We ran PBEsol on GeSb2Se2Te2 (Imm2) and found that its mean atomic volume is 29 Å^3/atom.
When CrAgSeTe (R3m) (under biaxial strain of -1.5% in the (0001) plane) is calculated with MS2, the total magnetic moment per atom is 0.8 μB per atom.
We ran PBEsol on Ti2SrBaO6 (P4/mmm) (remark: doubtful) and found that its m_h* (harmonic average over directions) is 1.105 m₀.
We ran PBEsol on a 2D form of V3Se4S2 (at the lattice parameters of Sn3Se4S2) and found that its maximum local spin moment is 1.444 μB.
When a 2D form of Pb2ZnO3 (at the lattice parameters of ZnSn2O3) is calculated with PBE, the mean nearest-neighbor separation is 2.151 Å, the z_max − z_min of the atomic positions is 2.510 Å and the average Pb-site bond length (4 nearest neighbors) is 2.321 Å.
When ScAlN2 (P3m1) (at 20 GPa) is calculated with r2SCAN, the mean atomic volume is 11 Å^3/atom.
We ran r2SCAN+rVV10 on ZrPtS4 (C2/m) and found that its m_h* (harmonic average over directions) is 0.855 m₀.
We ran TPSS on a sheet of InNbN2Br2 (remark: doubtful) and found that its CBM depth below vacuum is 4.7 eV.